Relaxed structures from a DFT study of the reaction SiH2Cl2* → SiHCl2* + H* on Si-terminated TaSi2(10-12) precovered with 3.9 N(CH3)2 per nm²

They can include metastable forms and reference structures, such as a clean host or a free molecule. Learned potentials proposed many of the starting structures, and made any amorphous part.

A slab (C12H36N6Si60Ta27), relaxed in rev-vdW-DF2 with the first 45 atoms held:
141
Lattice="14.3049 0 0 -4.6427 10.6756 0 0 0 25" pbc="T T F"
Si 10.787 1.638 6
Si 6.519 2.264 6.038
Si -0.298 5.197 6
Si 9.74 5.822 6.038
Si 2.923 8.755 6
Si -1.344 9.381 6.038
Si 13.721 0.529 6.488
Si 2.636 4.087 6.488
Si 5.857 7.646 6.488
Ta 8.317 0.564 6.88
Si 4.068 1.101 6.86
Ta 11.538 4.123 6.88
Si 7.289 4.66 6.86
Ta 0.454 7.681 6.88
Si 10.509 8.218 6.86
Ta 0.257 3.004 7.31
Ta 3.478 6.563 7.31
Ta 6.698 10.121 7.31
Ta 1.67 0.107 7.74
Ta 4.891 3.665 7.74
Ta 8.112 7.224 7.74
Si 9.069 3.049 7.759
Si -2.015 6.607 7.759
Si 1.205 10.166 7.759
Si 12.182 1.921 8.132
Si 1.098 5.48 8.132
Si 4.319 9.038 8.132
Si 6.761 2.045 8.581
Si 2.493 2.671 8.62
Si 9.981 5.604 8.581
Si 5.714 6.229 8.62
Si -1.103 9.162 8.581
Si 8.935 9.788 8.62
Si 9.695 0.936 9.069
Si -1.389 4.494 9.069
Si 1.831 8.053 9.069
Si 0.042 1.508 9.442
Si 3.263 5.067 9.442
Si 6.483 8.625 9.442
Ta 4.291 0.971 9.461
Ta 7.512 4.53 9.461
Ta 10.733 8.088 9.461
Ta 10.536 3.411 9.891
Ta -0.548 6.97 9.891
Ta 2.672 10.528 9.891
Ta 11.953 0.518 10.293
Si 5.056 3.45 10.304
Ta 0.869 4.082 10.303
Si 8.277 7.034 10.334
Ta 4.085 7.646 10.286
Si -2.81 10.565 10.318
Si 8.183 2.288 10.715
Si 11.398 5.896 10.689
Si 0.331 9.432 10.694
Si 1.714 6.697 11.136
Si 12.775 3.081 11.162
Si 4.901 10.229 11.201
Si 2.699 2.458 11.274
Si 5.921 6.048 11.253
Si 9.109 9.563 11.307
Si 8.92 4.99 11.622
Si 5.719 1.361 11.733
Si -2.223 8.466 11.748
Ta 0.261 1.428 12.03
Ta 3.53 4.962 11.989
Ta 6.685 8.541 12.017
Si -0.639 5.431 12.146
Si 10.346 1.948 12.174
Si 2.544 9.052 12.228
Ta 6.587 3.83 12.319
Ta 3.369 0.206 12.359
Ta 9.786 7.354 12.468
Ta 11.157 4.452 12.794
Si 12.123 0.374 12.893
Si 1.139 3.732 12.929
Si 4.326 7.393 12.868
Ta 0.051 8.021 12.868
Ta 7.982 0.93 12.972
Si 7.427 6.19 13.215
Si -3.668 9.923 13.192
Si 4.177 2.717 13.332
Si 1.636 5.986 13.421
Si -2.156 6.715 13.502
Si 8.833 3.427 13.642
Si 0.998 10.436 13.621
Si 12.911 2.786 13.807
Si 4.919 9.645 13.859
N 10.07 8.811 14.547
H 7.961 9.094 14.569
N 1.031 6.941 14.831
N 8.554 2.181 14.976
H 2.656 8.286 15.007
N 4.005 2.8 15.081
H 4.454 4.859 15.112
H 0.619 1.281 15.215
H 10.617 1.714 15.178
H -0.457 5.456 15.174
H 6.308 7.443 15.198
H -2.195 8.657 15.188
H 6.526 2.728 15.253
C 8.797 8.995 15.267
H 3.48 0.785 15.407
N -0.985 2.612 15.505
N 5.015 9.081 15.538
C 1.943 7.753 15.644
C -3.21 8.638 15.605
C 0.162 6.165 15.738
C 9.758 1.991 15.803
C 4.132 4.059 15.796
C 7.412 2.49 15.856
H 8.625 8.106 15.895
H 8.826 9.89 15.916
C 3.747 1.687 15.976
C 0.146 1.869 16.015
C 5.724 7.904 16.006
H 11.919 4.063 16.097
H 10.94 7.676 16.124
H 1.358 8.489 16.223
H 3.518 10.394 16.227
H 9.989 2.936 16.324
H 3.165 4.358 16.253
H -0.498 6.847 16.3
H 2.502 7.11 16.349
H -3.299 9.46 16.34
H 0.912 2.559 16.424
H 5.014 7.142 16.388
H 7.178 1.619 16.49
H 7.649 3.352 16.511
C 12.668 3.391 16.541
H 0.785 5.599 16.457
H 9.601 1.218 16.561
H 4.64 1.45 16.591
H 4.876 3.977 16.613
C 4.227 9.652 16.617
H 2.921 1.924 16.67
H -0.155 1.186 16.836
H 6.414 8.157 16.834
H -0.901 4.004 17.098
H 3.653 8.862 17.134
H 12.166 2.737 17.28
H 4.868 10.122 17.389
